Q: What does optB86b-vdW on r2SCAN geometries give for Nb diffusion by exchange with a vacancy in Ta₂C (ditantalum carbide) in No. 164 (replacing tantalum, with a tantalum-site vacancy as its partner) (remark: not checked against measurements; activation energies built on it missed their lab check)?
A: The barrier to migration parallel to the (001) plane is 3.03 eV, the E_m (3D), upper bound is 5.77 eV and the highest saddle-point energy for solute jumps, relative to the most stable solute–vacancy pair is 2.58 eV.

Q: What does r2SCAN give for Cd migration by the interstitial mechanism in RhSi in Pnma (axes b < a < c) (remark: not checked against measurements)?
A: The energy barrier for migration parallel to [010] is 1.65 eV, the barrier to migration parallel to the (100) plane is 1.84 eV, the migration barrier in all three dimensions is 1.91 eV and the transition-state solution energy of Cd, highest saddle, vs. elemental bulk Cd is 5.75 eV.

Q: What does RPBE give for diffusion of the interstitial B along the Σ3 (112)[11̄0] symmetric tilt grain boundary in CsCl-type RhAl (remark: not checked against measurements)?
A: The migration activation energy E_a,m parallel to [11̄0] is 1.29 eV, the migration activation energy E_a,m parallel to [111̄] is 1.55 eV, the lowest activation energy for migration along the boundary minus that in the bulk is 0.70 eV and the migration barrier in the easiest direction minus the bulk's, plus the segregation energy is -1.29 eV.

Q: What does RPBE on r2SCAN geometries give for Ge migration by the vacancy mechanism in TiSi2 in Cmcm (on Si's site, paired with a vacancy of Si, axes a < c < b) (remark: not checked against measurements; activation energies built on it missed their lab check)?
A: The barrier to migration parallel to the (010) plane is 0.93 eV, the E_m (3D), upper bound is 1.91 eV and the highest saddle-point energy for solute jumps, relative to the most stable solute–vacancy pair is 0.69 eV.

Q: What does r2SCAN give for diffusion of interstitial Mg in TiB₂ (titanium diboride) in No. 191 (remark: not checked against measurements)?
A: The barrier to migration parallel to the (001) plane is 0.62 eV, the migration barrier in all three dimensions is 1.53 eV, the true interstitial energy above the ground-state configuration on a host lattice site is 0.13 eV and the migration barrier for purely interstitial diffusion, without occupying a host lattice site is 0.49 eV.

Q: What does RPBE on r2SCAN geometries give for Li diffusion by exchange with a vacancy in AlIr in No. 221 (replacing aluminum, with an aluminum-site vacancy as its partner) (remark: not checked against measurements; an upper bound; activation energies built on it missed their lab check)?
A: The migration barrier in all three dimensions is 2.34 eV and the highest saddle-point energy for solute jumps, relative to the most stable solute–vacancy pair is 2.00 eV.

Task: estimate the r2SCAN result for Ca diffusion by exchange with a vacancy in ZrN (zirconium(III) nitride) in No. 225 (replacing zirconium, with a zirconium-site vacancy as its partner) (remark: not checked against measurements; activation energies built on it missed their lab check).
Answer: migration barrier in all three dimensions 4.46 eV and highest saddle-point energy for solute jumps, relative to the most stable solute–vacancy pair 3.38 eV

Q: What does r2SCAN give for Cr migration by the vacancy mechanism in IrO2 in P42/mnm (on Ir's site, paired with a vacancy of Ir) (remark: not checked against measurements; activation energies built on it missed their lab check)?
A: The migration barrier in all three dimensions is 4.78 eV and the highest saddle-point energy for solute jumps, relative to the most stable solute–vacancy pair is 3.49 eV.

Task: estimate the r2SCAN result for diffusion of the B interstitial or interstitialcy along the Σ3 (112)[1-10] symmetric tilt grain boundary in diamond-cubic Si (q = 0 e) (remark: not checked against measurements).
Answer: migration activation energy E_a,m parallel to [11̄0] 1.09 eV and migration activation energy E_a,m parallel to [111̄] 1.34 eV

Task: estimate the PBEsol on r2SCAN geometries result for diffusion of interstitial Zr in WN (tungsten mononitride) in No. 221 (remark: not checked against measurements; a lower path may be missing).
Answer: migration barrier in all three dimensions 6.56 eV and transition-state solution energy of Zr, highest saddle, vs. elemental bulk Zr 4.95 eV

Task: estimate the RPBE on r2SCAN geometries result for diffusion of interstitial Cu in Ta₄N₃ in No. 139 (ordered-vacancy NaCl-type structure) (remark: not checked against measurements; a lower path may be missing).
Answer: barrier to migration parallel to the (001) plane 4.02 eV, E_m (3D), upper bound 4.24 eV and transition-state solution energy of Cu, highest saddle, vs. elemental bulk Cu 7.37 eV

Task: estimate the RPBE on r2SCAN geometries result for diffusion of interstitial Al in Ni₃Si (trinickel silicide) in No. 221 (remark: not checked against measurements; a lower, disordered structure isn't counted).
Answer: barrier to migration parallel to the (100) plane 0.96 eV, migration barrier in all three dimensions 1.12 eV and transition-state solution energy of Al, highest saddle, vs. elemental bulk Al 3.44 eV

Task: estimate the HSE06 result for S migration by the vacancy mechanism in rutile SnO2 in P42/mnm (path: the lowest for long-range travel along one line, on O's site, paired with a vacancy of O, charge +2) (remark: not checked against measurements).
Answer: migration barrier 2.31 eV

Q: What does RPBE on r2SCAN geometries give for Co diffusion by exchange with a vacancy in Al₃Ru₂ in No. 139 (replacing aluminum, with an aluminum-site vacancy as its partner) (remark: not checked against measurements; an upper bound; activation energies built on it missed their lab check)?
A: The barrier to migration parallel to the (001) plane is 0.89 eV, the E_m (3D), upper bound is 2.87 eV and the highest saddle-point energy for solute jumps, relative to the most stable solute–vacancy pair is 0.42 eV.

Task: estimate the RPBE on r2SCAN geometries result for Fe diffusion by exchange with a vacancy in AuAl₂ (gold dialuminide) in No. 225 (replacing aluminum, with an aluminum-site vacancy as its partner) (remark: not checked against measurements; a lower path may be missing; activation energies built on it missed their lab check).
Answer: migration barrier in all three dimensions 1.04 eV and highest saddle-point energy for solute jumps, relative to the most stable solute–vacancy pair 0.91 eV

Task: estimate the r2SCAN result for Cr migration by the interstitial mechanism in MgO in Fm-3m (path: the lowest for long-range travel, charge +1) (remark: not checked against measurements).
Answer: migration barrier 0.44 eV and volume of migration, defined as +∂E_m/∂p 0.4 Å3

Task: estimate the r2SCAN result for diffusion of interstitial Pd in HfSiO₄ (hafnium(IV) silicate) in No. 141 (path: the lowest for long-range travel along one line, charge +2) (remark: not checked against measurements).
Answer: migration barrier 0.88 eV, volume of migration, defined as +∂E_m/∂p 0.2 Å3, biaxial strain sensitivity of the activation energy for migration, (001) plane, tension positive -36 meV/% and slope of the hopping barrier versus tensile strain for uniaxial loading along [100] -17 meV/%

Q: What does RPBE give for diffusion of the pair of substitutional Ni and a vacancy on Cu sites in bulk θ-CuAl2 (remark: not checked against measurements; a path might leave an antisite behind)?
A: The migration energy is 1.28 eV.

Task: estimate the RPBE on r2SCAN geometries result for Ni migration by the vacancy mechanism in RuTi in Pm-3m (on Ru's site, paired with a vacancy of Ru) (remark: not checked against measurements; an upper bound; activation energies built on it missed their lab check).
Answer: migration barrier in all three dimensions 3.74 eV and highest saddle-point energy for solute jumps, relative to the most stable solute–vacancy pair 3.14 eV

Task: estimate the PBEsol result for diffusion of interstitial Pd in sinoite (disilicon dinitride oxide) (path: the lowest for long-range travel along one line, charge +1) (remark: not checked against measurements).
Answer: migration barrier 0.37 eV

Task: estimate the PBEsol on r2SCAN geometries result for diffusion of interstitial Nb in HfN (hafnium(III) nitride) in No. 225 (remark: not checked against measurements).
Answer: migration barrier in all three dimensions 1.42 eV and transition-state solution energy of Nb, highest saddle, vs. elemental bulk Nb 12.73 eV

Task: estimate the r2SCAN result for diffusion of the interstitial B along the Σ3 (112)[1-10] symmetric tilt grain boundary in CsCl-type NiAl (remark: not checked against measurements).
Answer: migration activation energy E_a,m parallel to [11̄0] 1.50 eV, migration activation energy E_a,m parallel to [111̄] 1.81 eV, lowest activation energy for migration along the boundary minus that in the bulk 1.25 eV and migration barrier in the easiest direction minus the bulk's, plus the segregation energy -0.58 eV

Task: estimate the RPBE on r2SCAN geometries result for In migration by the vacancy mechanism in WC in P-6m2 (on W's site, paired with a vacancy of W) (remark: not checked against measurements; activation energies built on it missed their lab check).
Answer: barrier to migration parallel to the (001) plane 4.06 eV, E_m (3D), upper bound 4.06 eV and highest saddle-point energy for solute jumps, relative to the most stable solute–vacancy pair 1.62 eV

Q: What does PBEsol on r2SCAN geometries give for Zr diffusion by exchange with a vacancy in Mo₃Si (trimolybdenum silicide) in No. 223 (replacing molybdenum, with a molybdenum-site vacancy as its partner) (remark: not checked against measurements; activation energies built on it missed their lab check)?
A: The migration barrier in all three dimensions is 3.62 eV and the highest saddle-point energy for solute jumps, relative to the most stable solute–vacancy pair is 3.50 eV.

Task: estimate the r2SCAN result for diffusion of the interstitial B along the coincidence interface of Al3Sc(111) with Ti-terminated TiN(111) (matched at 1:4 surface cells, rotated by 0°, TiN strained by -3.4% and -3.4%) (remark: this method missed its lab check; an idealized interface).
Answer: migration activation energy E_a,m parallel to [101̄] 1.42 eV, migration activation energy E_a,m parallel to [1̄21̄] 1.42 eV, lowest activation energy for migration along the boundary minus that in the bulk -0.32 eV and migration barrier in the easiest direction minus the bulk's, plus the segregation energy -0.77 eV

Q: What does r2SCAN give for diffusion of the interstitial N along the (114)[1-10] symmetric tilt grain boundary in C11b WSi2 (remark: not checked against measurements)?
A: The migration activation energy E_a,m parallel to [11̄0] is 1.75 eV, the migration activation energy E_a,m parallel to [221̄] is 1.75 eV, the lowest activation energy for migration along the boundary minus that in the bulk is 0.86 eV and the migration barrier in the easiest direction minus the bulk's, plus the segregation energy is -1.70 eV.

Q: What does RPBE on r2SCAN geometries give for Au diffusion by exchange with a vacancy in TaB₂ (tantalum diboride) in No. 191 (replacing tantalum, with a tantalum-site vacancy as its partner) (remark: not checked against measurements; activation energies built on it missed their lab check)?
A: The barrier to migration parallel to the (001) plane is 5.50 eV, the E_m (3D), upper bound is 7.52 eV and the highest saddle-point energy for solute jumps, relative to the most stable solute–vacancy pair is 5.50 eV.

Q: What does optB86b-vdW on r2SCAN geometries give for Au migration by the vacancy mechanism in NbAl3 in I4/mmm (on Al's site, paired with a vacancy of Al) (remark: not checked against measurements; activation energies built on it missed their lab check)?
A: The barrier to migration parallel to the (001) plane is 1.53 eV, the E_m (3D), upper bound is 1.69 eV and the highest saddle-point energy for solute jumps, relative to the most stable solute–vacancy pair is 1.53 eV.

Task: estimate the optB86b-vdW on r2SCAN geometries result for diffusion of interstitial Be in AlTi₂N in No. 194 (remark: not checked against measurements).
Answer: barrier to migration parallel to the (001) plane 0.86 eV, E_m (3D), upper bound 4.41 eV and transition-state solution energy of Be, highest saddle, vs. elemental bulk Be 1.95 eV

Q: What does PBEsol give for the Mo vacancy in C11b-MoSi₂(112) (Si termination) (most stable of the surface-atom displacements tried in the original surface cell) (remark: the same calculation in r2SCAN missed its lab check on pure metals' adatoms; its lowest form is Si vacancy plus Mo vacancy plus Si adatom; a lower path may exist; a lower form of the defect may exist; may depend on the cell's size; this form of the face wouldn't be stable in equilibrium)?
A: The migration barrier across [111̄] is 4.19 eV and the energy of the saddle point for diffusion perpendicular to [111̄] with respect to the unreconstructed defect is 3.83 eV.

Task: estimate the PBEsol result for Be migration by the vacancy mechanism in BN in F-43m (path: the lowest for long-range travel, on B's site, paired with a vacancy of B, charge -4) (remark: the pair may not be bound; not checked against measurements).
Answer: migration barrier 3.29 eV, volume of migration, defined as +∂E_m/∂p 0.7 Å3, biaxial strain sensitivity of the activation energy for migration, (001) plane, tension positive, signed minimum over orientations -136 meV/%, highest slope of migration energy vs. tensile biaxial strain in the (001) plane among hop orientations 133 meV/%, lower limit over orientations of the slope of hopping barrier versus tensile strain, uniaxial loading along [110] -87 meV/% and largest (most positive) strain coefficient of the migration energy among orientations, under uniaxial tension along [110] 74 meV/%

Q: What does PBEsol give for diffusion of the pair of substitutional S and a vacancy on Sc sites along the Σ5 (210)[001] symmetric tilt grain boundary in L12 Al3Sc (remark: not checked against measurements; a path might leave an antisite behind; may depend on the cell's width; a lower path may exist)?
A: The migration activation energy E_a,m parallel to [001] is 1.63 eV, the lowest activation energy for migration along the boundary minus that in the bulk is -1.26 eV and the migration barrier in the easiest direction minus the bulk's, plus the segregation energy is -2.57 eV.